A neutral Ge interstitial (Ge(i)) in orthorhombic Ge2Sc7Te2 (space group No. 44) (33-atom simulation cell) was studied in r2SCAN meta-GGA, where its DOS within ~0.4 eV of E_F equals 0.823 states/eV per atom.